Formula  Symmetry  Method  Mean density of states in a window of roughly ±0.4 eV centred on E_F [states/eV per atom]
ordered Sn0.2Ge0.6Si0.2  Imm2  TASK  0.013